Computed values

orthorhombic ZnAuGe2 (Pmn21), (100) surface plane, 8.0-Å-thick slab | DFT-PBE | mean density of states in a window of roughly ±0.2 eV centred on EF 0.338 states/eV per atom
hexagonal NbSeTe (P63mc), 2D sheet, 2L | PBE+D3(BJ) | mean density of states in a window of roughly ±0.2 eV centred on EF 1.025 states/eV per atom
monoclinic In2Al2Se3Te3 (Pm), 2D sheet, layer number N = 1 | PBE+D3(BJ) | mean density of states in a window of roughly ±0.2 eV centred on EF 0.085 states/eV per atom
trigonal EuZn2PAs (P3m1), (11-20) surface plane, 6.1-Å-thick slab | DFT-r2SCAN (remark: doubtful) | mean density of states in a window of roughly ±0.2 eV centred on EF 0.417 states/eV per atom
orthorhombic W2MoGe2Si4 (Fmm2) | r²SCAN+rVV10 | mean density of states in a window of roughly ±0.2 eV centred on EF 0.075 states/eV per atom
orthorhombic MnFeGaBi (Pmn21) | DFT-PBE | mean density of states in a window of roughly ±0.2 eV centred on EF 0.646 states/eV per atom | spin polarisation of the electronic states near the Fermi level -13.19 % | maximum local spin moment 2.570 μB
cubic ScN | revPBE | mean density of states in a window of roughly ±0.2 eV centred on EF 0.021 states/eV per atom
MgLu, (11-20)-oriented slab, approx. thickness 10 Å, Y instead of the outermost Lu | DFT-PBE | mean density of states in a window of roughly ±0.2 eV centred on EF 1.454 states/eV per atom
orthorhombic ordered Hf0.5Zr0.5Si (Pmn21) | DFT-PBEsol | mean density of states in a window of roughly ±0.2 eV centred on EF 0.237 states/eV per atom
orthorhombic TiVGe2Si2 (F222), (110) surface plane, 6.2-Å-thick slab | DFT-r2SCAN | mean density of states in a window of roughly ±0.2 eV centred on EF 0.542 states/eV per atom
orthorhombic AgCu2Sn (Ama2), (100) surface plane, 8.9-Å-thick slab | PBEsol+D3(BJ) | mean density of states in a window of roughly ±0.2 eV centred on EF 0.276 states/eV per atom
In2AlP3 (P-3m1), (10-10) surface, 6.5 Å film | DFT-PBEsol | mean density of states in a window of roughly ±0.2 eV centred on EF 0.117 states/eV per atom
hexagonal MoRu (P-6m2), (11-20) surface plane, 8.2-Å-thick slab | DFT-r2SCAN | mean density of states in a window of roughly ±0.2 eV centred on EF 0.917 states/eV per atom
tetragonal Fe4Ni (I4/mmm), (001) surface plane, 21.3-Å-thick slab | DFT-PBEsol | mean density of states in a window of roughly ±0.2 eV centred on EF 1.004 states/eV per atom | spin polarisation of the electronic states near the Fermi level -64.66 % | maximum local spin moment 2.881 μB
B20 NiSi (P213), (001) surface plane, 6.7-Å-thick slab | DFT (LDA) | mean density of states in a window of roughly ±0.2 eV centred on EF 0.371 states/eV per atom
InSb, (100) film, about 14 Å thick | PBE+D3(BJ) | mean density of states in a window of roughly ±0.2 eV centred on EF 0.477 states/eV per atom
NbSe2 (P63/mmc) | DFT (LDA) | mean density of states in a window of roughly ±0.2 eV centred on EF 0.852 states/eV per atom
tetragonal NbW4 (I4/mmm), (110) surface plane, 9.0-Å-thick slab | DFT-r2SCAN | mean density of states in a window of roughly ±0.2 eV centred on EF 0.660 states/eV per atom
NaTl-type LiCd (Fd-3m) | WC | mean density of states in a window of roughly ±0.2 eV centred on EF 0.341 states/eV per atom | Fermi velocity averaged over the Fermi surface 10.03 10⁵ m/s
orthorhombic HfTiGe2Si2 (F222), (110) surface plane, 8.6-Å-thick slab | DFT-PBE | mean density of states in a window of roughly ±0.2 eV centred on EF 0.528 states/eV per atom
monoclinic IrCoGeSi (P21), (100) surface plane, 9.2-Å-thick slab | DFT-r2SCAN | mean density of states in a window of roughly ±0.2 eV centred on EF 0.688 states/eV per atom
trigonal CuNiTe2 (P-3m1) | DFT-PBE | mean density of states in a window of roughly ±0.2 eV centred on EF 0.604 states/eV per atom | Fermi velocity averaged over the Fermi surface 6.053 10⁵ m/s | Voigt–Reuss–Hill shear modulus 28.27 GPa | Young's modulus E in the Hill approximation 76.42 GPa | elastic stiffness constant C11 131.8 GPa | elastic stiffness constant C12 72.67 GPa
rhombohedral InMnPCl (R3m) | DFT (LDA) | mean density of states in a window of roughly ±0.2 eV centred on EF 0.610 states/eV per atom | Fermi velocity averaged over the Fermi surface 3.138 10⁵ m/s | spin polarisation of the electronic states near the Fermi level -16.75 % | maximum local spin moment 3.232 μB
YCuCoP2 (I-4m2), (100) surface, 7.7 Å film | DFT-PBE | mean density of states in a window of roughly ±0.2 eV centred on EF 0.572 states/eV per atom
hexagonal Mn3Ir (P63/mmc), (10-10) surface plane, 13.3-Å-thick slab | DFT-PBEsol (remark: doubtful) | mean density of states in a window of roughly ±0.2 eV centred on EF 0.984 states/eV per atom
TaWN2 (P-6m2), (11-20) surface, 4.4 Å film | DFT (LDA) | mean density of states in a window of roughly ±0.2 eV centred on EF 0.815 states/eV per atom
α-LaC2 | DFT (LDA) | mean density of states in a window of roughly ±0.2 eV centred on EF 0.311 states/eV per atom | Fermi velocity averaged over the Fermi surface 8.311 10⁵ m/s
monoclinic NiCu5 (C2/m), (010) surface plane, 11.3-Å-thick slab | DFT-PBEsol (remark: doubtful) | mean density of states in a window of roughly ±0.2 eV centred on EF 0.408 states/eV per atom
HFeSe2 (Pnma), (100) surface, 6.0 Å film | DFT-PBEsol (remark: doubtful) | mean density of states in a window of roughly ±0.2 eV centred on EF 0.840 states/eV per atom
hexagonal MoP | RPBE | mean density of states in a window of roughly ±0.2 eV centred on EF 0.404 states/eV per atom | Fermi velocity averaged over the Fermi surface 6.029 10⁵ m/s
FeB-type HfSi (Pnma), (001) surface, 15.6 Å film | PW91 | mean density of states in a window of roughly ±0.2 eV centred on EF 0.552 states/eV per atom
rhombohedral Au2In3Sn (R-3m), (10-11) surface plane, 8.0-Å-thick slab | DFT-PBEsol (remark: doubtful) | mean density of states in a window of roughly ±0.2 eV centred on EF 0.405 states/eV per atom